Simulation summary

Calculations on monoclinic RuHBrCl6 (space group No. 5) with r2SCAN+rVV10 yield a closest H–Cl contact distance of 1.57 Å, a closest Ru–Cl contact distance of 2.25 Å and a closest Br–Cl contact distance of 2.39 Å.
With r²SCAN, we obtain for monoclinic Cd4GeS6 (space group No. 9) a closest Ge–S contact distance of 2.19 Å and a closest Cd–S contact distance of 2.54 Å.
With r²SCAN, we obtain for cubic Hf2MnFe (space group No. 225) a closest Hf–Fe contact distance of 2.81 Å and a closest Hf–Mn contact distance of 2.81 Å.
With r2SCAN+rVV10, we obtain for monoclinic TlGeSbSe3 (space group No. 11) a closest Ge–Se contact distance of 2.53 Å, a closest Sb–Se contact distance of 2.80 Å and a closest Tl–Se contact distance of 3.17 Å.
Calculations on Ti2Nb4C3As3 (space group C2/c) with r²SCAN yield a closest Ti–C contact distance of 2.18 Å, a closest Nb–C contact distance of 2.21 Å and a closest Ti–As contact distance of 2.60 Å.
Calculations on orthorhombic CrAs2 (space group No. 58) with r²SCAN yield a first-neighbor distance r(As–As) of 2.44 Å and a closest Cr–As contact distance of 2.50 Å.
Calculations on tetragonal ordered Zr0.5Ti0.5N (space group No. 123) with r²SCAN yield a closest Ti–N contact distance of 2.21 Å and a closest Zr–N contact distance of 2.21 Å.
With r²SCAN, we obtain for monoclinic Na3CaPu2S6 (space group No. 12) a closest Pu–S contact distance of 2.74 Å, a closest Ca–S contact distance of 2.84 Å and a closest Na–S contact distance of 2.88 Å.